Simulation summary

## AgSe2 (silver selenide) (Pa-3)
r2SCAN+rVV10 results
energy of formation: -0.09 eV/atom